indium gallium oxide (amorphous, 3 In per 1 Ga), In atom (bonded to 6 O; 2.80 Å from the defect) at interstitial H (charge -1; as a hydroxyl; nearest metals Ga at 2.3 Å, Ga at 2.4 Å, In at 2.8 Å, In at 3.0 Å and In at 3.1 Å) by HSE06 on r2SCAN geometries (remark: such values missed their lab check, which had only other elements; a learned potential made the glass; it may ionize in a larger cell; metals trap two of the electrons, and in HSE06 such forms are almost never as stable as charge +1) → C_Q (e²qQ/h) of ¹¹⁵In -171 MHz
fifth transition state in the aqueous cleavage of the Si-N bond of Si(OSiH3)(NH2)2-NHSiH3 (a cluster model of silicon oxynitride) by H2F3⁻, 3 further explicit waters, etchant at 1 mol/L, associative path; at this point: H transfer by B3LYP-D4/C-PCM → Si–N distance to the leaving group 1.963 angstrom, unsigned wavenumber of the imaginary mode 1001 cm^-1
gallium zinc oxide (amorphous, 1 Ga per 5 Zn), O atom (neighbours Ga at 1.89 Å (which has 4 O), Zn at 1.91 Å (4 O), Zn at 1.98 Å (4 O), Zn at 2.08 Å (4 O)), defect-free, melt-quenched sample 2, broadened by 1 eV, energy scale aligned to the experimental peak of ZnO by r2SCAN with a full core hole (remark: such values missed their lab check; a learned potential made the glass) → rising-edge energy at 0.25 Mb in the O K-edge absorption spectrum 532.60 eV, spectral centroid E_c of the oxygen K-edge absorption in the range 528 to 548 eV 539.01 eV, 1st peak energy in O K-XANES (of 3 peaks) 536.0 eV, O K-edge absorption peak energy (2nd of 3 peaks) 537.6 eV, E_peak (O K-edge absorption, peak 3 of 3) 546.1 eV
fluorinated ZnO(101̄0) in the wurtzite structure, 11.9×10¹⁴ F/cm², ligand transfer F* + CH3COCl → Cl* + CH3COF, which hands Cl to a top Zn atom (originally bonded to 4 F and 1 O), 1.34 nm² surface cell by HSE06-D3(BJ)//r2SCAN+rVV10 (remark: not checked against measurements; the surface is metastable, as it has a lower form) → energy of the most stable bound state found, relative to the separated reactants -1.41 eV, reaction energy from the most stable bound state found to the separated products 0.60 eV
Zn₄SeS₃ (P4̄3m, #215), As_Zn center, ordered phase of the alloy, optimal growth conditions for incorporation, chemical potentials of -0.01 eV (As) and -1.48 eV (Zn) relative to their elemental references by r2SCAN with HSE06 band edges (remark: not checked against measurements) → defect formation energy of the +2 charge state for E_F at the valence band edge 0.15 eV, defect formation energy of the +1 charge state for E_F at the valence band edge 0.36 eV, defect formation energy of the 0 charge state for E_F at the valence band edge 2.20 eV, defect formation energy of the -1 charge state for E_F at the valence band edge 4.66 eV, defect formation energy of the -2 charge state for E_F at the valence band edge 7.73 eV, defect formation energy of the -3 charge state for E_F at the valence band edge 11.18 eV
bare monoclinic ZrO2(-111), surface Zr atom (bonded to 5 O, and to O of the adsorbate; 1.1 Å below the adsorbate-free surface's top heavy atom) beside intact adsorbed EtCOOH, coverage 0.75 per nm² by r2SCAN ΔSCF on r2SCAN+rVV10 geometries (remark: its lab check passed, but had no case like this; its calibration, in a metal, may not carry over; at best metastable, as a reacted form is lower; a bond of the surface opens; less sure for a transition metal in a compound) → Zr 3d5/2 core-level binding energy (CLBE, from the surface's pre-adsorption vacuum level, aligned to one measured peak) 186.62 eV
an O vacancy near the interface of Al2O3 on Ga-terminated GaAs(001), 0.1 Å into the amorphous Al2O3 from interface 1, the upper cation-terminated (001) face of GaAs against Al2O3 by hybrid DFT (HSE06) (remark: one site in one model; one charge is only metastable; the glass itself may hold the carrier; includes a wider rearrangement of the stack; this method missed its lab check) → ε(0/-1) − E_VBM, GaAs 2.12 eV, ε(0/-2) − E_VBM, GaAs 1.79 eV
pristine (110) face of NiAl, ordered monolayer of the phosphonic acid C12H27O3P (R-PO(OH)2 → RPO3H* + ½ H2, R = dodecyl) by rev-vdW-DF2 (remark: not checked against measurements; a small difference, which magnifies errors) → ΔE per added molecule (3.46 → 4.33 molecules/nm², ΔE < 0 favorable) -3.7 eV
fluorinated beta-Ga₂O₃(010), 11.6 F/nm², ligand transfer F* + SiBr(CH3)3 → Br* + SiF(CH3)3, which hands Br to a top Ga atom (originally bonded to 3 F and 2 O), 1.37 nm² surface cell by r2SCAN+rVV10 (remark: the surface is metastable, as it has a lower form) → interatomic Br-Ga distance in the activated complex (bond made by the reaction) 2.41 angstrom, interatomic Si-F distance in the activated complex (bond made by the reaction) 2.02 angstrom, r(Si-Br) at the TS, bond broken 2.71 angstrom, r(F-Ga) at the TS, bond broken 1.83 angstrom, lower bound on the barrier's imaginary frequency along the reaction coordinate at the transition state 106 cm^-1
monoclinic hafnium oxide (P2₁/c, #14), (Y_Hf–Hᵢ) defect complex, net spin moment: 1 μB for charge -1, 0 μB for charge -2, metastable defect configuration for charge -1 by DD-r2SCAN (remark: one charge is never the lowest (negative U); the pair isn't bound at some charges; the host also self-traps holes; such values missed their lab check) → vertical emission energy for radiative hole capture at charge state -2 1.55 eV, vertical hole photoionization energy of the defect in charge state -1 5.43 eV
Ta(110) + 1.1 O/nm² (adsorbed on the bare surface), reaction O(g) → O(surface), 0.92 nm² surface cell by RPBE//r2SCAN+rVV10 (remark: r2SCAN+rVV10 missed its lab check) → ΔE_r averaged over coverage from 0 to this value -7.46 eV
[Fe(C₄H₁₄N₃)(OH)(H₂O)₃]3+ cation in aqueous media, octahedral, sextet, ligand bound by 2 amine N, protonated at amine N; ligand, in any protonation state: diethylenetriamine by ωB97M-V/SMD//B3LYP-D4 with no outer waters → minimum ligand amine N–Fe bond order (Wiberg) 0.24, WBI_max(Fe–N_amine), ligand 0.28, Fe-OH bond order (Wiberg) 0.56, lowest Fe–OH2 Wiberg bond index 0.19, WBI_max(Fe–OH₂) 0.22
Si on C's site near the interface of nitrided SiO2 on the polar faces of 4H-SiC, 0.7 Å into the 4H-SiC from interface 1, the Si face, (0001), of 4H-SiC against nitrided SiO2, at a site bonded to 4 Si by HISS (remark: one site in one model; one charge is only metastable; includes a wider rearrangement of the stack; its rebonding leaves an atom further out short of a bond; the same calculation in HSE06 missed its lab check) → thermodynamic charge-state transition energy (+3/+2) measured from the valence band top of 4H-SiC -0.23 eV
overall reaction 5 Mo(CO)₆(g) + 3 SiH₄(g) ⟶ Mo₅Si₃(s) + 30 CO(g) + 6 H₂(g) by RPBE//rev-vdW-DF2 (remark: this method missed its lab check, putting depositions too far uphill) → electronic energy of reaction 19.65 eV, reaction free energy at 200 °C with each gas at 1 bar -0.67 eV, reaction free energy at 300 °C with each gas at 1 bar -4.53 eV, reaction free energy at 400 °C with each gas at 1 bar -8.34 eV
initially clean α-Al₂O₃(11̄02) slab in which 6.6 oxygen atoms per nm² have each been exchanged for 2 F, 1.22 nm² surface cell by r2SCAN+rVV10 (remark: a rebuilt layer, which a real surface needn't reach) → Q_Bader (mean) of added F bound to 2 Al -0.89 e, mean F-Al bond length for added F bonded to 2 Al 1.828 angstrom
(101)-oriented α-cristobalite SiO₂ with 4.9 single surface silanol groups per square nanometer, etch step (*NH)Si(CH3)3 + HF(g) + H2O(g) → *NH2 + H2O(g) + SiF(CH3)3(g) (HF breaking the last Si-N back bond, with H2O as the proton's relay), 1.63 nm² surface cell by rev-vdW-DF2//r2SCAN+rVV10 (remark: r2SCAN+rVV10 missed its lab check on barriers) → activation barrier relative to the adsorbed reactants 0.88 eV, TS energy relative to isolated reactants -0.64 eV, reverse activation energy relative to the adsorbed products 0.88 eV
HCHO(ads) → HCO(ads) + H(ads) on Ru(0001) with 1.3 nm⁻² of preadsorbed 2,3-dimethylbutadiene, 1.59 nm² cell, dmbd: 2,3-dimethylbutadiene by harmonic transition-state theory on optB88-vdW//rev-vdW-DF2 (remark: the same calculation in rev-vdW-DF2 missed its lab check on clean surfaces' barriers; an adsorbed state may be short-lived) → lg(k_rev/s⁻¹) at 300 °C, site-normalised, unit coverages 9.5
bilayer of α-In2Se3-type Al2Se3 (fourfold side down) on α-In2Se3-type Al2Se3 (fourfold side up) midway between AcBbA BcCaB and AcBbA CaAbC stacking, site order: bottom to top, uppercase = anion by r2SCAN+rVV10 (remark: not checked against measurements) → E − E(AcBbA BcCaB) 13.10 meV per unit cell, interlayer spacing d (between the facing atomic planes) 3.503 angstrom
Si(111):H (one H atop each top-layer Si atom) at an added H coverage of 3.5 per nm², removal of one surface atom as SiH4(g), 1.15 nm² surface cell by HSE06//r2SCAN+rVV10 (remark: not checked against measurements; a rebuilt layer, which a real surface needn't reach; an upper bound) → removal energy of the most easily removed site found, with surface species providing any ligands 1.92 eV
CCCHCC on Al/Co-terminated CoAl(110) in the presence of preadsorbed oxygen (4.4 × 10¹⁴ atoms/cm²), surface cell area 0.91 nm² by rev-vdW-DF2 (remark: the layer rearranges into a lower form than its reference) → smallest bond length between C of the adsorbate and Co of the surface 1.89 angstrom, smallest bond length between C of the adsorbate and Al of the surface 2.37 angstrom, length of the longest C-C bond within the adsorbed species 1.41 angstrom, C-H bond length of the adsorbed species 1.09 angstrom
C diffusion along the coincidence interface of Ru(0001) with N-terminated WC-type TaN(0001), coincidence-site match of 16:13 surface cells, θ = 13.9°, TaN strain 2.2%, 2.2% by RPBE (remark: the same calculation in r2SCAN missed its lab check; an idealized interface) → barrier to interstitial diffusion of C along [21̄1̄0] 1.44 eV, barrier to interstitial diffusion of C along [011̄0] 1.44 eV
one Ar atom on free-standing monolayer h-BN with a single B vacancy, at the transition state for passing through by r2SCAN+rVV10 → rim widening, average in-plane displacement of the nearest N atoms away from the permeant 0.32 angstrom
diffusive transport of thorium along the Σ3[11̄0](111) symmetric tilt GB in iridium (fcc) by DFT (PBEsol) (remark: the same calculation in r2SCAN missed its lab check) → Arrhenius activation energy for diffusion along [11̄0], including any point-defect formation term 3.07 eV, Arrhenius activation energy for diffusion along [112̄], including any point-defect formation term 3.07 eV, minimum activation energy over directions, referenced to bulk diffusion -0.31 eV, E_a,gb(min) − E_a,bulk + ΔE_seg -0.52 eV
excess La atom in non-crystalline W₃₉Si₂₃N₃₈, inserted into the largest voids, then relaxed, average over sites by PBEsol on r2SCAN geometries (remark: not checked against measurements; a learned potential made the glass; the glass settled further at some sites; an estimate, as the glass settled further at some sites) → incorporation energy with respect to bulk La -2.45 eV
gaseous SeI2, name: selenium diiodide by binary-encounter-Bethe (BEB) theory on G0W0 levels//ωB97X-D3(BJ) (remark: this method missed its lab check) → maximum total EI cross section 15.8 Å²
reaction Rh(EtCp)(chd)* → Rh(cyclo[C(CHCH3)CHCHCHCH])(chd)* + H* on Rh(111) precovered with 1.3 (EtCp) per nm², 1.57 nm² cell, chd: 1,3-cyclohexadiene by harmonic transition-state theory on r2SCAN+rVV10//rev-vdW-DF2 (remark: the same calculation in rev-vdW-DF2 missed its lab check on clean surfaces' barriers; any barrier to entering the layer is left out; the slab's lower magnetic state isn't used; may be too fast, as any rise to the separated fragments isn't counted) → log10(s_r) at 300 °C, with s_r the reactive sticking coefficient without blocking by the layer 0.0
shorted metal-ferroelectric-metal structure of Pca2_1 HfO₂(001) with Ti-terminated TiN(111) as top and bottom electrodes, 8 cation planes thick, rock-salt TiN strained to fit the film, abrupt single-domain model, polarization counted from cubic fluorite, with 1 O removed for each outermost cation at its top interface, polarized away from the top interface by RPBE on r2SCAN+rVV10 geometries (remark: not checked against measurements) → through-thickness electric field in the film (positive along P, negative against it) -0.1 MV/cm
the reaction TiCl4* → TiCl3* + Cl* on Si/Ti-terminated Ti5Si3(0001) by rev-vdW-DF2 (remark: this method missed its lab check; the program warned about an electronic state; it probably has a faster way to split) → activation barrier relative to the adsorbed reactant 0.05 eV, transition-state energy relative to the gas-phase reactant -2.70 eV
the reaction Ru(Cp)* → Ru(cyclo[CCHCHCHCH])* + H* on Al/Ru-terminated RuAl(110) by harmonic transition-state theory on r2SCAN+rVV10//rev-vdW-DF2 (remark: the same calculation in rev-vdW-DF2 missed its lab check on barriers; the slab's lower magnetic state isn't used) → log10 of the forward rate constant in s⁻¹ at 200 °C 3.6, log10 of the forward rate constant in s⁻¹ at 300 °C 5.1, log10 of the forward rate constant in s⁻¹ at 400 °C 6.2
IGZO (P2/m, #10), Rh_Ga center, row-ordered Ga/Zn, charge state 0, S = 1, approximately Cs symmetry by hybrid DFT (HSE06) → net spin magnetization summed over all Ga sites 0.01 electrons, net spin magnetization summed over all In sites 0.00 electrons, net spin magnetization summed over all O sites 0.48 electrons, net spin magnetization summed over all Rh sites 1.48 electrons, net spin magnetization summed over all Zn sites 0.03 electrons
gaseous MnCp(C2Me2)(CO), name: (2-butyne)(carbonyl)(cyclopentadienyl)manganese by r2SCAN-D4//ωB97X-D3(BJ) (remark: not checked against measurements; a ground state's spin is unsure) → vertical ionization energy 6.24 eV, adiabatic IP 6.10 eV, adiabatic electron affinity 0.67 eV, anion VDE 1.65 eV
ferroelectric Pca2_1 Hf₀.₅Zr₀.₅O₂(001) film sandwiched between Mo(110) electrodes under short-circuit conditions, N = 8 cation planes, ordered solid solution, bcc Mo coherently strained to the film, abrupt single-domain slab, P measured from cubic Fm-3m fluorite, one monolayer of W in place of the top electrode's first plane, polarized away from the top interface by r2SCAN+rVV10 (remark: not checked against measurements) → mid-film out-of-plane polarization as a fraction of the bulk value 101 %